Computed values

bare W(110) surface versus an amorphous Si$_3$N$_4$ surface with 4.3 NH$_2$ per nm² and 4.3 NH per nm², initial uptake of tetrakis(dimethylamido)hafnium after the inhibitor p-toluidine (100 Pa; a layer with a one-molecule gap in each cell wherever it stays), p$_{precursor}$ = 10 Pa | transition-state theory on rev-vdW-DF2//r2SCAN+rVV10 (no better than guessing on published processes) (remark: this method missed its lab check on sticking probabilities; first steps on ideal surfaces, not a film's selectivity; one patch of a glass that a learned potential made; the slab has a lower form; this approach missed its lab check on selectivity; uptake on W(110) may be too low) | log10 uptake rate on W(110) minus log10 uptake rate on Si$_3$N$_4$ at 150 °C: -1.3 | log10 uptake rate on W(110) minus log10 uptake rate on Si$_3$N$_4$ at 250 °C: -1.1 | log10 uptake rate on W(110) minus log10 uptake rate on Si$_3$N$_4$ at 350 °C: -0.9